{"formula": "hexagonal TaSi2", "sg": "P6_222, hexagonal", "case": "unsupported nanowire of diameter 0.47 nm with its axis along [0001], made, 8 atoms per repeat, as Ta3Si5, 300 K, current along the wire", "xc": "RPBE on rescaled r2SCAN geometries", "remark": "not checked against measurements; very sensitive to the Fermi level", "ballistic quantum conductance at ΔEF = -0.2 eV [G₀]": 2.92, "ballistic quantum conductance at ΔEF = -0.1 eV [G₀]": 2.91, "ballistic quantum conductance at ΔEF = +0.1 eV [G₀]": 1.05, "ballistic quantum conductance at ΔEF = +0.2 eV [G₀]": 0.986}
{"formula": "amorphous multicomponent oxide with In, Ga and Zn cations in a mole ratio of 2:1:3", "case": "O atom (bonded to 4 Zn; 2.93 Å from the defect) at interstitial H (charge -1; as H on metal; nearest metals Zn at 1.7 Å, Zn at 1.7 Å, Zn at 2.6 Å, Zn at 2.7 Å and Zn at 3.0 Å)", "xc": "LAK on r2SCAN geometries", "remark": "such values missed their lab check; a learned potential made the glass; usually not the lowest form at this charge; includes a lasting rearrangement of the glass", "oxygen-17 quadrupolar coupling C_Q [MHz]": 1.27}